Calculated properties

[r2SCAN on HSE06 geometries] 4H-carborundum (space group P6_3mc), technetium dopant on a silicon site, 4H polytype, charge 0, spin 1/2, on the quasi-cubic site of Si, about C1 symmetry, nucleus: C with 3 Si at 1.87 to 1.89 Å and 1 Tc at 1.97 Å, 1.97 Å from the atom with the most spin, mean of 2 alike (remark: in a test radical the isotropic part was over 25% off the all-electron value): isotropic ¹³C hyperfine coupling a = -9.18 MHz, axial ¹³C hyperfine coupling b (A∥ = a + 2b) = 2.09 MHz